{"formula": "the reaction Al(C2H5)2(Cp)* → Al(C2H5)(Cp)* + C2H5* on Al/Sc-terminated Al3Sc(111)", "xc": "rev-vdW-DF2", "d(Al–C) at the transition state for the bond being cleaved [Å]": 2.65, "magnitude of the imaginary vibrational wavenumber at the saddle point, slab kept rigid [cm⁻¹]": 109, "q_Bader(ads) at the TS [e]": -1.16, "ZPE difference between transition state and initial state [eV]": 0.02}
{"formula": "Al(CH3)3Cl* + Ti(CH3)Cl2* → Ti(CH3)2Cl2* + Al(CH3)2Cl* step on the (110) surface of Al3Ti with Al termination", "xc": "rev-vdW-DF2", "remark": "the saddle is only one stage's, and another may be higher; DFT didn't follow the whole path", "d(Al–C) at the transition state for the bond being cleaved [Å]": 2.05, "C-Ti bond length in the transition state (forming bond) [Å]": 2.90, "magnitude of the imaginary vibrational wavenumber at the saddle point, slab kept rigid [cm⁻¹]": 17, "q_Bader(ads) at the TS [e]": -1.82, "ZPE difference between transition state and initial state [eV]": -0.01}